Calculated properties

When perovskite SrTiO₃:Ba (3 Ba_Sr per 4 f.u.) (lowest arrangement found, (110) film at 0% biaxial strain, space group Pm, pseudocubic axes a ≤ b) is calculated with DFT-PBEsol (remark: the same calculation in PBEsol on the r2SCAN+rVV10 structure missed its lab check; for one orientation of the dopants), the aa component of the electronic dielectric tensor is 6.03, the high-frequency dielectric constant along b is 6.03 and the cc component of the high-frequency dielectric tensor ε_∞ is 6.04.

When anatase TiO2 with 1 Be for Ti and 2 Sb for Ti in 8 formula units (lowest arrangement found, stress-free, space group P1, the ideal anatase cell's axes a ≤ b) is calculated with PBEsol on r2SCAN+rVV10 geometries (remark: this method missed its lab check), the aa component of the electronic dielectric tensor is 5.31, the high-frequency dielectric constant along b is 5.39 and the cc component of the high-frequency dielectric tensor ε_∞ is 5.16.

When anatase TiO2 with 4 Al for Ti and 2 O vacancies in 8 formula units (lowest arrangement found, stress-free, space group P1, the ideal anatase cell's axes a ≤ b) is calculated with PBEsol on r2SCAN+rVV10 geometries (remark: this method missed its lab check; the anatase cell is probably only metastable; the anatase cell is partly reconstructed), the aa component of the electronic dielectric tensor is 4.12, the high-frequency dielectric constant along b is 4.19 and the cc component of the high-frequency dielectric tensor ε_∞ is 4.63.

We ran PBEsol on r2SCAN+rVV10 geometries on anatase TiO₂ co-doped with 2 Ga and 1 W on Ti sites per 16 formula units (lowest-energy configuration found, relaxed to zero stress, space group P4̄m2, parent anatase axes with a ≤ b) (remark: this method missed its lab check) and found that its aa component of the electronic dielectric tensor is 6.42, its high-frequency dielectric constant along b is 6.42 and its cc component of the high-frequency dielectric tensor ε_∞ is 5.93.

We ran r2SCAN+rVV10 on rutile-phase TiO₂ with 3 substitutional Sn on the Ti sublattice per 8-formula-unit supercell (one fully relaxed SQS cell, Imm2, axes of the ideal rutile cell, a ≤ b) (remark: not checked against measurements; functionals give different space groups; from finite fields, so perhaps 2-3% low) and found that its aa component of the electronic dielectric tensor is 5.16, its high-frequency dielectric constant along b is 5.16 and its cc component of the high-frequency dielectric tensor ε_∞ is 6.03.

We ran PBEsol on r2SCAN+rVV10 geometries on the perovskite phase of CaTiO₃ ((111) film clamped to the lattice of SrRuO3, space group Pc, pseudocubic axes a ≤ b ≤ c) (remark: this method missed its lab check) and found that its aa component of the electronic dielectric tensor is 6.06, its high-frequency dielectric constant along b is 6.06 and its cc component of the high-frequency dielectric tensor ε_∞ is 5.87.

We ran DFT (LDA) on RP Sr₂TiO₄ ((001) film at +3% biaxial strain, space group Aea2, the ideal Ruddlesden-Popper cell's axes a ≤ b) (remark: the same calculation in PBEsol on the r2SCAN+rVV10 structure missed its lab check; functionals give different space groups) and found that its aa component of the electronic dielectric tensor is 4.93, its high-frequency dielectric constant along b is 4.93 and its cc component of the high-frequency dielectric tensor ε_∞ is 4.82.

We ran PBEsol on r2SCAN+rVV10 geometries on RP Sr₃Ti₂O₇ ((001)-oriented film under +0.5% biaxial strain, space group I4/mmm, axes of the ideal Ruddlesden-Popper cell with a ≤ b) (remark: this method missed its lab check) and found that its aa component of the electronic dielectric tensor is 5.53, its high-frequency dielectric constant along b is 5.53 and its cc component of the high-frequency dielectric tensor ε_∞ is 5.27.

We ran PBEsol on r2SCAN+rVV10 geometries on Ga-doped rutile TiO₂ (3 Ga on Ti sites and 1 on interstitial sites per 12 f.u.) (lowest-energy configuration found, relaxed to zero stress, space group P1, parent rutile axes with a ≤ b) (remark: this method missed its lab check; the rutile cell can't hold a distortion that may lower it) and found that its aa component of the electronic dielectric tensor is 5.97, its high-frequency dielectric constant along b is 5.97 and its cc component of the high-frequency dielectric tensor ε_∞ is 6.96.

When a (001) superlattice of rutile TiO2 and HfO2 (1 and 3 cation planes in turn, stress-free, space group Cmmm, the ideal rutile cell's axes a ≤ b) is calculated with PBEsol on r2SCAN+rVV10 geometries (remark: this method missed its lab check), the aa component of the electronic dielectric tensor is 5.19, the high-frequency dielectric constant along b is 5.19 and the cc component of the high-frequency dielectric tensor ε_∞ is 5.86.

We ran PBEsol on r2SCAN+rVV10 geometries on rutile TiO2 ((101) film strained 25% of the way to the lattice of WO2, space group P1, the ideal rutile cell's axes) (remark: this method missed its lab check; its symmetry isn't settled) and found that its aa component of the electronic dielectric tensor is 7.13, its high-frequency dielectric constant along b is 7.23 and its cc component of the high-frequency dielectric tensor ε_∞ is 8.81.

When the anatase polymorph of TiO₂ with 1 O-site vacancy and substitution of 2 Ti by Gd per 16 formula units (most stable configuration found, fully relaxed cell, P1 symmetry, ideal anatase axes with a ≤ b) is calculated with DFT-PBEsol (remark: the same calculation in PBEsol on the r2SCAN+rVV10 structure missed its lab check; the anatase cell is probably only metastable), the aa component of the electronic dielectric tensor is 5.82, the high-frequency dielectric constant along b is 6.05 and the cc component of the high-frequency dielectric tensor ε_∞ is 5.52.

When RP Ca₂TiO₄ (stress-free, space group Pbca, the ideal Ruddlesden-Popper cell's axes a ≤ b) is calculated with DFT (LDA) (remark: the same calculation in PBEsol on the r2SCAN+rVV10 structure missed its lab check), the aa component of the electronic dielectric tensor is 5.16, the high-frequency dielectric constant along b is 5.16 and the cc component of the high-frequency dielectric tensor ε_∞ is 4.83.

We ran DFT (LDA) on a perovskite SrTiO₃ supercell of 4 formula units with 2 Ti replaced by Y and 1 O removed (lowest in energy of the configurations tested, no applied stress, space group Pm, referred to pseudocubic axes a ≤ b ≤ c) (remark: the same calculation in PBEsol on the r2SCAN+rVV10 structure missed its lab check) and found that its aa component of the electronic dielectric tensor is 4.49, its high-frequency dielectric constant along b is 4.58 and its cc component of the high-frequency dielectric tensor ε_∞ is 4.20.

When anatase TiO2 with 2 Al for Ti and 1 Mo for Ti in 16 formula units (lowest arrangement found, stress-free, space group P-4m2, the ideal anatase cell's axes a ≤ b) is calculated with DFT (LDA) (remark: the same calculation in PBEsol on the r2SCAN+rVV10 structure missed its lab check), the aa component of the electronic dielectric tensor is 6.44, the high-frequency dielectric constant along b is 6.44 and the cc component of the high-frequency dielectric tensor ε_∞ is 5.99.

We ran DFT-PBEsol on the perovskite phase of SrTiO₃ ((110) film at +2% biaxial strain, space group Cc, pseudocubic axes a ≤ b) (remark: the same calculation in PBEsol on the r2SCAN+rVV10 structure missed its lab check) and found that its aa component of the electronic dielectric tensor is 5.94, its high-frequency dielectric constant along b is 5.94 and its cc component of the high-frequency dielectric tensor ε_∞ is 5.74.

When rutile-phase TiO₂ with 1 substitutional Zr on the Ti sublattice per 8-formula-unit supercell (film with +2% biaxial strain in the (001) plane, C2 symmetry, ideal rutile frame with a ≤ b) is calculated with DFT (LDA) (remark: the same calculation in PBEsol on the r2SCAN+rVV10 structure missed its lab check), the aa component of the electronic dielectric tensor is 6.61, the high-frequency dielectric constant along b is 6.61 and the cc component of the high-frequency dielectric tensor ε_∞ is 8.16.

When a TiO₂/HfO₂ superlattice (rutile phase, (110) stacking) (period of 1 + 1 cation planes, relaxed to zero stress, space group Pm, axes a ≤ b referred to the ideal rutile cell) is calculated with DFT-PBEsol (remark: the same calculation in PBEsol on the r2SCAN+rVV10 structure missed its lab check), the aa component of the electronic dielectric tensor is 5.37, the high-frequency dielectric constant along b is 5.37 and the cc component of the high-frequency dielectric tensor ε_∞ is 6.27.

We ran r2SCAN+rVV10 on rutile TiO₂ with 2 Y_Ti and 1 V_O per 8-f.u. cell (pseudomorphic (110) film on RuO₂, lowest-energy arrangement identified, monoclinic Cm, parent rutile axes, a ≤ b) (remark: not checked against measurements; the rutile cell is partly reconstructed; for one orientation of the dopants; from finite fields, so perhaps 2-3% low) and found that its aa component of the electronic dielectric tensor is 4.71, its high-frequency dielectric constant along b is 4.99 and its cc component of the high-frequency dielectric tensor ε_∞ is 5.36.

When anatase TiO2 with 1 Ga for Ti and 1 Cl for O in 8 formula units (lowest arrangement found, stress-free, space group P1, the ideal anatase cell's axes a ≤ b) is calculated with DFT-PBEsol (remark: the same calculation in PBEsol on the r2SCAN+rVV10 structure missed its lab check), the aa component of the electronic dielectric tensor is 5.91, the high-frequency dielectric constant along b is 5.21 and the cc component of the high-frequency dielectric tensor ε_∞ is 5.52.

When rutile TiO₂ with 2 Y_Ti and 1 V_O per 8-f.u. cell ((110) film with in-plane lattice fixed to MoO₂, most favorable arrangement found, C2 symmetry, a ≤ b in the ideal rutile frame) is calculated with DFT-PBEsol (remark: the same calculation in PBEsol on the r2SCAN+rVV10 structure missed its lab check; the rutile cell is partly reconstructed; functionals give different space groups; for one orientation of the dopants), the aa component of the electronic dielectric tensor is 5.12, the high-frequency dielectric constant along b is 5.12 and the cc component of the high-frequency dielectric tensor ε_∞ is 5.61.

When a TiO₂/ZrO₂ superlattice (rutile phase, (100) stacking) (period of 5 + 1 cation planes, relaxed to zero stress, P2, referred to the parent rutile axes) is calculated with DFT-PBEsol (remark: the same calculation in PBEsol on the r2SCAN+rVV10 structure missed its lab check; the rutile cell can't hold a distortion that may lower it), the aa component of the electronic dielectric tensor is 6.77, the high-frequency dielectric constant along b is 6.82 and the cc component of the high-frequency dielectric tensor ε_∞ is 7.67.

When beryllium- and fluorine-doped TiO₂ anatase (1 Be in place of titanium and 2 F in place of oxygen in 16 formula units) (most stable configuration found, fully relaxed cell, P1 symmetry, ideal anatase axes with a ≤ b) is calculated with DFT (LDA) (remark: the same calculation in PBEsol on the r2SCAN+rVV10 structure missed its lab check), the aa component of the electronic dielectric tensor is 6.43, the high-frequency dielectric constant along b is 6.52 and the cc component of the high-frequency dielectric tensor ε_∞ is 5.80.

We ran PBEsol on r2SCAN+rVV10 geometries on TiO₂ anatase (I41/amd phase under +0.5% (001) epitaxial strain, crystallographic axes of ideal anatase chosen so that a ≤ b) (remark: this method missed its lab check) and found that its aa component of the electronic dielectric tensor is 6.89, its high-frequency dielectric constant along b is 6.89 and its cc component of the high-frequency dielectric tensor ε_∞ is 6.32.